formula; system; functional; remark; ¹⁷O quadrupolar coupling constant C_Q [MHz]
low-density amorphous InGaZnO4 (5.24 g/cm³); "O atom (bonded to 1 Ga and 3 Zn; 2.88 Å from the defect) at an O vacancy holding two H (charge 0; as two H on metals; the missing O was bonded to 2 In and 2 Zn; nearest metals Zn at 2.1 Å, In at 2.2 Å, Zn at 2.6 Å, In at 3.2 Å and Ga at 3.4 Å)"; LAK on r²SCAN geometries; "such values missed their lab check; a learned potential made the glass; includes a lasting rearrangement of the glass"; -2.86